Computed values

Formula, Symmetry, Case, Theory, Remark, Result
monoclinic LaV3O9, P2_1/m, "O-site vacancy, Wyckoff position 2e at (0.07, 0.25, 0.35)", DD-RSH-CAM, further charges may be stable, (+/2+) double donor level above the valence band 2.13 eV; (+/2+) double donor level below the conduction band 3.54 eV; (0/+) donor level above the valence band 4.02 eV; (0/+) donor level below the conduction band 1.65 eV
rhombohedral GaS, R-3m, As atom occupying a S lattice site, r²SCAN+rVV10 with HSE06 band edges, -, (-/0) acceptor level above the valence band 0.38 eV; (-/0) acceptor level below the conduction band 2.04 eV
baddeleyite-type HfO2, -, Sn atom occupying a Hf lattice site paired with a Sr atom occupying a Hf lattice site, PBE0, the host may rearrange around Sn_Hf–Sr_Hf(0), (2-/0) transition level above the valence band 1.70 eV
monoclinic AlV3O9, C2/c, "F atom occupying an O lattice site, site (0.17, 0.04, 0.85), multiplicity 8, Wyckoff letter f", HSE06 hybrid DFT, further charges may be stable, (0/+) donor level above the valence band 2.54 eV; (0/+) donor level below the conduction band 1.35 eV
tetragonal YPS4, I4_1/acd, "S-site vacancy, on the 32g position, fractional coordinates 0.09, 0.11, 0.0", DD-RSH-CAM, further charges may be stable, (+/2+) double donor level above the valence band 1.04 eV; (+/2+) double donor level below the conduction band 2.71 eV; (0/+) donor level above the valence band 1.39 eV; (0/+) donor level below the conduction band 2.36 eV
rhombohedral BS, -, Cl atom occupying a S lattice site, r²SCAN+rVV10 with HSE06 band edges, -, (0/+) donor level above the valence band 1.56 eV; (0/+) donor level below the conduction band 1.39 eV; (-/0) acceptor level above the valence band 2.87 eV; (-/0) acceptor level below the conduction band 0.09 eV
orthorhombic Si2ON2, Cmc2_1, Mo atom occupying a Si lattice site, HSE06 hybrid DFT, -, (2-/-) double acceptor level above the valence band 5.55 eV; (2-/-) double acceptor level below the conduction band 1.03 eV; (3-/2-) triple acceptor level above the valence band 5.80 eV; (3-/2-) triple acceptor level below the conduction band 0.78 eV
Sr3CaHf4O12, Pm, Li on Ca's site, r²SCAN with HSE06 band edges, -, (-/0) acceptor level above the valence band 0.95 eV; (-/0) acceptor level below the conduction band 4.96 eV
orthorhombic BaAgP3O9, P2_12_12_1, "F atom occupying an O lattice site, site 4a: 0.12 0.8 0.89", HSE06 hybrid DFT, -, (-/+) transition level above the valence band 2.76 eV; (-/+) transition level below the conduction band 2.37 eV
CdGa4As4S, R3m, "Ga vacancy, site 3a at 0 0 0.6", r²SCAN with HSE06 band edges, further charges may be stable, (3-/2-) triple acceptor level above the valence band 0.97 eV; (3-/2-) triple acceptor level below the conduction band 0.27 eV
κ-Al2O3, -, "Co atom occupying an Al lattice site, site 4a: 0.18 0.66 0.01", HSE06 hybrid DFT, -, (0/+) donor level above the valence band 0.74 eV; (0/+) donor level below the conduction band 6.25 eV; (-/0) acceptor level above the valence band 2.77 eV; (-/0) acceptor level below the conduction band 4.22 eV; (2-/-) double acceptor level above the valence band 6.21 eV; (2-/-) double acceptor level below the conduction band 0.79 eV
takedaite (Ca3(BO3)2), -, N atom occupying an O lattice site, HSE06 hybrid DFT, -, (+/2+) double donor level above the valence band 0.45 eV; (+/2+) double donor level below the conduction band 6.31 eV; (0/+) donor level above the valence band 0.87 eV; (0/+) donor level below the conduction band 5.89 eV; (-/0) acceptor level above the valence band 2.77 eV; (-/0) acceptor level below the conduction band 3.98 eV